In₃SeS₃(211) surface (I4̄3m, #217), terminated by a half layer of S over In₂S₂ and, on the other side, terminated by a half layer of S over In₃SeS₃ / r2SCAN meta-GGA / mean surface energy 0.27 J/m² / mean tensile surface stress averaged over directions 0.4 N/m